compound & space group & system & functional & remark & formation energy [eV/atom] & measured \\
\hline
La2LuScO6 & No. 6 & - & DFT (r2SCAN) & doubtful: it includes the strain energy of another functional's geometry & -3.7 & - \\
LiAgGa2 & P2/m & - & DFT (PBEsol) & - & -0.2 & - \\
SnBeS2 & No. 99 & - & rSCAN & doubtful: it includes the strain energy of another functional's geometry & -0.3 & - \\
GaBP2 & No. 156 & - & DFT (PBEsol) & - & -0.2 & - \\
MnPtAgGe & No. 216 & - & MACE-MPA-0 (machine-learned potential) & - & -0.1 & - \\
PI3 & R-3 & - & r2SCAN+rVV10 & doubtful: it includes the strain energy of another functional's geometry & -0.3 & PI3 (P63): formation enthalpy = -10.9 kcal/mol (298 K, relative to white phosphorus) \\
BaCd2CTe & No. 156 & - & DFT (PBE) & - & 0.0 & - \\
TiSSe & No. 156 & - & PBE+D3(BJ) & - & -1.3 & - \\
InAl2P3 & No. 156 & - & DFT (PBEsol) & - & -0.4 & - \\
Ba3Lu2S6 & No. 139 & - & PET-OMAD-S (machine-learned potential) & - & -2.0 & - \\
Y2Se2Te & No. 119 & - & DFT (PBEsol) & - & -1.5 & - \\
D022 Mn3Ga & I4/mmm & - & DFT (LDA) & doubtful & 0.0 & - \\
Fe2CoPt & R3m & - & PET-OMat-S (machine-learned potential) & - & 0.0 & - \\
Cs3ZnCl5 & No. 140 & - & RPBE & doubtful: it includes the strain energy of another functional's geometry & -1.7 & - \\
CoNi2Cu & No. 160 & - & DFT (PBE) & - & 0.0 & - \\
WSe2 & - & atomically thin sheet & DFT (PBEsol) & - & -0.6 & - \\